Calculated properties

bare Cu(111), ordered monolayer of the carboxylic acid C5H10O2 (R-COOH → RCOO* + ½ H2, R = butyl), 4.55 molecules per nm², 1 per cell | optB88-vdW on rev-vdW-DF2 geometries (remark: not checked against measurements) | per-molecule reaction energy ΔE_r (from the uncoated surface and gaseous reactant, ΔE_r < 0 favorable): -1.13 eV